Calculated properties

Task: estimate the r2SCAN+U result for NpSr2KBr8 (space group P2/m).
Answer: magnitude of the Np spin magnetic moment with spin-orbit coupling 3.65 Bohr magnetons and net spin magnetisation including spin-orbit coupling 3.89 μB per formula unit

Task: estimate the r2SCAN+rVV10 result for La2GeTe (space group Pmmn).
Answer: ρλ along the worst axis 383 ×10⁻¹⁶ Ω m²